Computed values

w-aluminium nitride, (10-10) facet, d_slab = 8.1 Å | PW91 | calculated smallest valence-to-conduction band gap at the same k-point 2.567 eV [observed: bulk AlN (wurtzite, P63mc): band gap = 6.2 eV (300 K, direct)]
orthorhombic TiVGe4 (F222, orthorhombic), (110) facet, d_slab = 8.5 Å | SevenNet-l3i5 (machine-learned potential) | surface formation energy 1.28 J/m²
α-disodium disulfide (P-62m, hexagonal), (10-10) facet, d_slab = 17.5 Å | GGA-PBEsol | IP 3.67 eV
cubic RuTi (Pm-3m, cubic), (110) facet, d_slab = 6.4 Å | GGA-PBEsol | density of electronic states g(E) within roughly 0.2 eV on either side of the Fermi level 0.715 states/eV per atom
trigonal Al3As2Sb (P3m1, trigonal), neutral antisite aluminum on the antimony sublattice (Al_Sb), 24-atom simulation cell, with respect to the elemental phases | PET-OMAD-S (machine-learned potential) | formation energy E_f 2.22 eV
monoclinic CuZr2 (C2/m, monoclinic), (110) facet, d_slab = 12.0 Å | GGA-PBEsol | density of electronic states g(E) within roughly 0.2 eV on either side of the Fermi level 1.120 states/eV per atom
tetragonal ferrous telluride, isolated sheet, 1L | PBE+D3(BJ) | formation energy from the elements 0.06 eV per atom
monoclinic ordered Ga0.5Al0.5N (Cm, monoclinic), tin atom occupying an aluminum lattice site (Sn_Al) (site 2 of 3), x_Sn = 16.7% | PBE+rVV10L | calculated largest eigenvalue gap in the neighborhood of the Fermi level 2.098 eV | calculated HOMO-LUMO energy gap ΔE_HL 0.000 eV